| Formula | System | Functional | Remark | Result |
|---|---|---|---|---|
| gas-phase dissociative electron attachment e⁻ + AlMe2(CF3) → AlMe2 + CF3⁻ | - | PBE0-D3(BJ)//ωB97X-D3(BJ) | not checked against measurements | thermodynamic threshold energy at 0 K 1.82 eV |
| amorphous Si₃N₄, surface groups: 4.3 NH₂/nm² + 4.3 NH/nm² | 3-hexyne adsorbed, at a gas pressure of 10 Pa, in a 1.16 nm² simulation cell | transition-state theory on r2SCAN+rVV10 | not checked against measurements; one patch of a glass that a learned potential made; the slab has a lower form | log10 θeq of the intact molecule at 250 °C, neglecting reactions -6.3 |
| amorphous In-Ga-Zn oxide (In:Ga:Zn = 2:1:1) | O atom (bonded to 3 In and 1 Ga; to 2 In and 1 Ga without the defect; 2.70 Å from the defect) at an O vacancy (charge 0; the missing O was bonded to 3 In and 1 Ga; nearest metals In at 1.5 Å, In at 1.9 Å, Ga at 2.4 Å, In at 2.8 Å and Zn at 3.2 Å) | HSE06 on r2SCAN geometries | such values missed their lab check; a learned potential made the glass; includes a lasting rearrangement of the glass | ¹⁷O C_Q 2.72 MHz |
| the gas-phase reaction AuCl(PF3) → AuCl + PF3 | - | a collision-limit estimate on r2SCAN-D4//PBE0-D3(BJ) | not checked against measurements | log10 of the upper-bound first-order rate constant (s⁻¹) in the high-pressure limit at 200 °C -9.7; log10 of the upper-bound first-order rate constant (s⁻¹) in the high-pressure limit at 300 °C -4.8; log10 of the upper-bound first-order rate constant (s⁻¹) in the high-pressure limit at 400 °C -1.4 |
| gaseous GeCl(OEt) | name: chloro(ethoxo)germanium | ωB97M-V//ωB97X-D3(BJ) | - | Ge 4p component of the MO hosting the attached electron after geometry relaxation of the anion 88 %; Cl 3p component of the MO hosting the attached electron after geometry relaxation of the anion 5 %; rms radius of the added electron's orbital at the anion equilibrium geometry 2.0 Å |
| dissociation of [Pb(H₂O)₆]²⁺ into [Pb(OH)(H₂O)₄]⁺, H₂O and H⁺ in water | - | PBE0-D3(BJ)/SMD//B3LYP-D4 with 12 explicit outer waters | the same calculation in ωB97M-V/SMD missed its lab check; the method's mean absolute error on like measurements is 2.2 log units | −log₁₀ Ka (T = 25 °C) 4.5 |
| fluorinated monoclinic HfO2(-111), with 18.3 F per nm² | reaction Hf* + 4 F* + SiI4(g) → Hf vacancy + HfF3I(g) + SiFI3(g) at a top Hf atom (originally bonded to already come out onto the surface, 6.3 Å from its site, and has 6 F), in a rebuilt form of the surface, 1.31 nm² cell | RPBE//r2SCAN+rVV10 | r2SCAN+rVV10 missed its lab check on which materials etch; the surface has many rebuilt forms, and lower ones may exist; the surface is metastable, as it has a lower form | total reaction energy per atom removed 0.91 eV |
| amorphous Si2N2O | reaction Si-O + H2O → Si-OH + H-O of one molecule with one Si-O bond, at one 1.64 Å bond picked as typical, with the attacked Si bonded to 1 O and 3 N, and the leaving O to 2 Si at an angle of 128° to the bond | transition-state theory on r2SCAN+rVV10 | not checked against measurements; a learned potential made the glass; the attacked bond doesn't fully break; no tunnelling or back reaction | log₁₀ A (pre-exponential factor A in s⁻¹, with zero-point correction, 25 °C) 12.5; intrinsic rate constant at 400 °C with the molecule in place at the bond (log10 of the value in s⁻¹) -7.1; decadic logarithm of the rate in s⁻¹, normalised per bond, with the dissolved molecules in equilibrium with 1 bar of gas at 400 °C -13.3; log₁₀ A (pre-exponential factor A in s⁻¹, with zero-point correction, 400 °C) 12.0; intrinsic rate constant at 900 °C with the molecule in place at the bond (log10 of the value in s⁻¹) 0.8; decadic logarithm of the rate in s⁻¹, normalised per bond, with the dissolved molecules in equilibrium with 1 bar of gas at 900 °C -5.6 |